Task: estimate the r²SCAN result for the recoil ejection of O from the surface of O/Ru(0001) at a coverage of 15.9 atoms/nm² (T = 0 K, cell area A = 0.76 nm², outward recoil ⊥ surface, outermost O bound to 3 substrate Ru atoms).
Answer: mean length of its O-Ru bonds to the surface (before the kick) 1.97 Å, Bader charge of the kicked O (before the kick) -0.70 e and mean Bader charge of the Ru bonded to it (before the kick) 0.69 e